Computed values

unmodified tungsten (110), ordered monolayer of the phosphonic acid C6H7O3P (R-PO(OH)2 → RPO3H* + ½ H2, R = phenyl), coverage 4.04 molecules nm⁻², 2 per surface cell / BEEF-vdW on rev-vdW-DF2 geometries (remark: this kind of calculation missed its lab check; such changes were mostly too negative) / change in work function on coating -2.92 eV
gaseous GaMe2I, name: iododimethylgallium / ωB97M-V//ωB97X-D3(BJ) (remark: not checked against measurements; probably a little low, as the bonds to iodine come out too short) / anion vertical detachment energy 1.64 eV
gaseous RuF(NH2), name: amidofluororuthenium / B2GP-PLYP-D3(BJ)//ωB97X-D3(BJ) (remark: not checked against measurements; spin-contaminated) / adiabatic ionization energy 8.88 eV
gas-phase reaction GeCl3(NEtMe) → GeCl3 + NEtMe / a collision-limit estimate on ωB97M-V//PBE0-D3(BJ) (remark: not checked against measurements) / log10 of an upper bound on the high-pressure rate constant in s⁻¹ (200 °C) -12.8 / log10 of an upper bound on the high-pressure rate constant in s⁻¹ (300 °C) -7.1 / log10 of an upper bound on the high-pressure rate constant in s⁻¹ (400 °C) -3.1
hexagonal lanthanum(III) oxide (P$\bar{3}$m1), Sc$_\text{La}$, dopant-favourable growth limit, (Δμ_Sc, Δμ_La) = (-0.79, 0) eV with respect to the elements / r²SCAN with HSE06 band edges (remark: not checked against measurements) / formation energy with Fermi level at valence band top (charge +2) -0.49 eV / formation energy with Fermi level at valence band top (charge 0) 1.17 eV / formation energy with Fermi level at valence band top (charge -1) 5.99 eV / formation energy with Fermi level in mid gap 1.17 eV
AlCp adsorbed on Al/Co-terminated CoAl(110) / rev-vdW-DF2 (remark: this method missed its lab check on binding energies) / harmonic free energy of adsorption at 10 Pa (200 °C) -1.76 eV / harmonic free energy of adsorption at 10 Pa (300 °C) -1.52 eV / harmonic free energy of adsorption at 10 Pa (400 °C) -1.28 eV
rs-MgO (16-f.u. supercell, 1 Mg replaced with Ca), stress-free, space group Im-3m, pseudocubic axes a ≤ b ≤ c / r²SCAN+rVV10 (remark: this method missed its lab check) / soft-mode frequency along a 343 cm-1 / soft-mode frequency along b 343 cm-1 / soft-mode frequency along c 343 cm-1 / soft-mode share of the ionic permittivity along a 0.34 / soft-mode share of the ionic permittivity along b 0.34 / soft-mode share of the ionic permittivity along c 0.34
amorphous In-Zn mixed oxide with a molar In-to-Zn ratio of 1:1, O atom (bonded to 4 In; 3.62 Å from the defect) at interstitial H (charge -1; as a hydroxyl; nearest metals Zn at 2.0 Å, In at 2.4 Å, In at 2.7 Å, In at 2.7 Å and In at 3.0 Å) / HSE06 on r²SCAN geometries (remark: such values missed their lab check; a learned potential made the glass; metals trap two of the electrons, and in HSE06 such forms are almost never as stable as charge +1; the sign means little, as η is near 1) / quadrupole coupling C_Q of ¹⁷O 2.92 MHz
melt-quenched amorphous InGaZnO$_4$ (quench rate 270 K/ps), Zn atom (bonded to 4 O; to 5 O without the defect; 1.73 Å from the defect) at an O vacancy holding one H (charge -1; as H on metal; the missing O was bonded to 2 In and 1 Ga; nearest metals Zn at 1.7 Å, In at 2.0 Å, In at 2.5 Å, Zn at 3.0 Å and Ga at 3.5 Å) / HSE06 on r²SCAN geometries (remark: such values missed their lab check; a learned potential made the glass; it may ionize in a larger cell; metals trap two of the electrons, and in HSE06 such forms are almost never as stable as charge +1) / quadrupole coupling C_Q of ⁶⁷Zn -21.5 MHz
α-cristobalite SiO2(101) with 4.9 F per nm², etch step (*O)3SiF + H2O(g) → (*O)2SiF(OH) + *OH (H2O breaking the Si-O back bond), 1.63 nm² cell / RPBE//r²SCAN+rVV10 (remark: not checked against measurements) / adsorption energy before reaction (negative if bound) 0.05 eV / reaction energy (from the separated reactants to the product) 0.96 eV / reaction energy (from the separated reactants to the product, at the best site found) 0.27 eV
reaction MnI(CO)4(g) + e⁻ → Mn(CO)4⁺(g) + I⁻(g) + e⁻ / r²SCAN-D4//ωB97X-D3(BJ) (remark: not checked against measurements; a ground state's spin is unsure) / thermochemical threshold energy at 0 K 7.69 eV
Cu vacancy in the (111) surface of fcc Cu, bulk-truncated surface, enlarged supercell with 150 sites / RPBE (remark: not checked against measurements) / formation energy (against the bulk) 0.74 eV
β-PbF$_2$(111) slab, reaction Pb* + 2 F* + CH3OH(g) → Pb vacancy + PbF(OCH3)(g) + HF(g) at a top Pb atom (originally bonded to 7 F), 1.35 nm² supercell / HSE06-D3(BJ)//r²SCAN+rVV10 (remark: r2SCAN+rVV10 missed its lab check on which materials etch; the vacancy's form may be peculiar to r2SCAN+rVV10) / overall reaction energy per atom removed 3.63 eV
cleavage of CO$_2$* into CO* and O* on Ru(0001) with 9.8 CO per nm² preadsorbed, supercell area of 1.02 nm² / rev-vdW-DF2 (remark: this method missed its lab check on clean surfaces' barriers; the barrier may be too high, as the path starts above the reactants' lowest state) / activation barrier from the adsorbed reactant 0.73 eV / reverse activation barrier from the separately adsorbed products 1.35 eV
aluminium nitride, B$_\text{Al}$-O$_\text{N}$ pair, charge -1, atom: O with 3 Al at 1.81 to 1.83 Å, part of the defect / HSE06 ΔSCF on r²SCAN geometries (remark: such values missed their lab check) / core-level O 1s binding-energy shift (relative to O on N's site at charge +1) -2.14 eV
extra O atom at an interstitial site near the amorphous Al$_2$O$_3$/amorphous InGaZnO$_4$ interface, 2.3 Å from interface 1 in a-InGaZnO$_4$, bonded to 2 O for q = +2 and to 2 Ga + 1 Zn for q = -2 / HSE06 (remark: one site in one model; the glass itself may hold the carrier; includes a wider rearrangement of the stack; the defect moves or rebonds away from this site; not converged with the cell's size; this method missed its lab check; includes rebonding) / mass-weighted displacement ΔQ between the charge states (0/-2) 10.2 amu^½ Å
the gas-phase reaction cyclo[CH(SiI3)CHCHCHCH] → cyclo[CH(SiI2)CHCHCHCH] + I / PBE0-D3(BJ) (remark: not checked against measurements) / reaction enthalpy at 298 K 284.2 kJ/mol / reaction entropy at 298 K and 1 bar 149 J/(mol K)
amorphous Si$_3$N$_4$ slab terminated by NH$_2$ (4.3 nm⁻²) and NH (4.3 nm⁻²), Mo atom (bonded to 4 N, and to N of the surface) of intact adsorbed Mo(NMe2)4, adsorbed at a surface density of 0.86 × 10¹⁴ per cm² / HSE06 ΔSCF on r²SCAN+rVV10 geometries (remark: its lab check passed, but had no case like this; one small patch, and a learned potential made the glass; the surface is metastable, as it has a lower form; partly dissociated, with a bond stretched by over 18%; its calibration, in a metal, may not carry over; a bond of the surface opens; less sure for a transition metal in a compound) / core-level Mo 3d5/2 binding energy (from the vacuum level of the adsorbate-free surface, calibrated to one measured line) 234.09 eV
HCl on the rutile SnO$_2$(110) facet, hydroxylated with 4.7 terminal and 4.7 bridging OH per nm², associative (non-dissociative) adsorption at 0.78 nm⁻² / r²SCAN+rVV10 (remark: at best metastable, as a reacted form is lower in r2SCAN+rVV10) / shortest hydrogen bond (Cl-H···O, from the adsorbate's H to the acceptor) 1.34 Å / largest change in Cl-H bond length on adsorption 0.170 Å
As–Pd pair (neutral atoms, isolated), lowest-lying state found, unrestricted orbitals / scalar-relativistic MP2 (remark: unlike r2SCAN's) / net number of unpaired spins (1.4 Å apart) 1 / net number of unpaired spins (1.5 Å apart) 1 / net number of unpaired spins (2 Å apart) 1 / net number of unpaired spins (2.2 Å apart) 1
nickel monosilicide (Pnma), freestanding 0.77 nm thick membrane with (100) surface orientation, made, 12 atomic layers, Si termination top and bottom, bulk-truncated d$_{12}$(Si–Ni) = 0.87 Å, ordered H adatoms (5.4 nm⁻²) on the top face only, 300 K, I ∥ [010] / r2SCAN (remark: not checked against measurements) / ballistic conductance per width 6.36 G₀/nm / ballistic conductance per cross-sectional area 0.642 ×10¹⁵ S/m² / ratio to the bulk's ballistic conductance per area 1.13 / ratio to the bulk's conductivity (at the same constant relaxation time) 0.622 / ratio to the clean film's ballistic conductance (along the same crystal direction) 0.982
ZnF$_2$(110) plus one ZnF$_2$ unit, reaction Zn(CH3)* + F* → ZnF(CH3)(g) at the added Zn atom (originally bonded to 5 F), 1.65 nm² supercell / HSE06-D3(BJ)//r²SCAN+rVV10 (remark: not checked against measurements) / desorption energy of the etch product 1.60 eV
gaseous Mo(O)Et, name: ethyloxomolybdenum / r²SCAN-D4//ωB97X-D3(BJ) (remark: not checked against measurements) / vertical ionization energy 7.40 eV / vertical electron affinity 0.49 eV
gas-phase reaction Pd(PMe3)3 → Pd(PMe3)2 + PMe3 / r²SCAN-D4//PBE0-D3(BJ) (remark: not checked against measurements) / bond dissociation enthalpy at 298 K 89.5 kJ/mol
H atom loss from gaseous SiH$_2$(NH$_2$)$_2$ to form SiH(NH$_2$)$_2$ / CCSD(T)//ωB97X-D3(BJ) (remark: not checked against measurements) / bond dissociation energy at 0 K 3.98 eV
gas-phase dissociation Te(SiMe3)2 → Te(SiMe3) + SiMe3 / PBE0-D3(BJ)//ωB97X-D3(BJ) (remark: not checked against measurements) / bond dissociation energy at 0 K 2.93 eV
gas-phase reaction Ta((CH3)3CN)(N(CH3)2)3 → Ta(N(CH3)2)3 + (CH3)3CN / ωB97M(2)//PBE0-D3(BJ) (remark: not checked against measurements; a species has a lower, rearranged form) / reaction enthalpy at 298 K 608.0 kJ/mol
the aqueous cleavage of the Si-P bond of SiH2(OH)-PH2 (a cluster model of phosphorus-doped silicon) by HF2⁻, 3 further explicit waters, etchant at 1 mol/L, associative path / ωB97M-V/SMD//B3LYP-D4 (remark: this method missed its lab check; rough, as its top isn't a saddle) / Gibbs energy barrier at 25 °C (largest rise from the reactants or any minimum reached first) 49.6 kJ/mol / log10 of the Eyring rate per bond in s⁻¹ (25 °C, 1 mol/L of etchant) 4.1 / log10 of the second-order Eyring rate constant per bond in L mol⁻¹ s⁻¹ (25 °C, dilute limit) 4.1
antipolar Pbca phase of Hf$_{0.5}$Zr$_{0.5}$O$_2$ with Dy substituted on 12.5% of the cation sites and 3.12% of the O sites vacant for charge compensation, fully relaxed Hf$_{14}$Zr$_{14}$Dy$_4$O$_{62}$ supercell, one special quasi-random structure / PBEsol (remark: not checked against measurements) / energy relative to the polar Pca21 phase -0.3 meV per formula unit
gaseous GaEt2, name: diethylgallium / B2GP-PLYP-D3(BJ)//ωB97X-D3(BJ) (remark: not checked against measurements) / vertical ionization energy 6.75 eV / adiabatic ionization energy 5.73 eV / vertical electron affinity 0.62 eV / adiabatic electron affinity 1.00 eV / anion vertical detachment energy 1.26 eV
cleavage of hydrogen from surface-bound CH$_3$CHCH, with CH$_3$CCH and H both staying adsorbed, on TaSi$_2$(10$\bar{1}$2) terminated by silicon / harmonic transition-state theory on r²SCAN+rVV10//rev-vdW-DF2 (remark: the same calculation in rev-vdW-DF2 missed its lab check on barriers) / log10 of the forward rate constant in s⁻¹ (200 °C) 5.8 / log10 of the forward rate constant in s⁻¹ (300 °C) 6.9 / log10 of the forward rate constant in s⁻¹ (400 °C) 7.7 / log10 of the backward rate constant in s⁻¹ (300 °C, per site at unit coverages) 5.4
the aqueous equilibrium [Cr(C6H5N3)(H2O)5]³⁺ ⇌ [Cr(C6H5N3)(OH)(H2O)4]²⁺ + H⁺, ligand, in any protonation state: benzotriazole / LC-ωPBE-D3(BJ)/SMD//B3LYP-D4 with no outer waters and a literature proton hydration energy (remark: the same calculation in ωB97M-V/SMD missed its lab check; the method's mean absolute error on like measurements is 4.1 log units) / pKa at 25 °C -2.3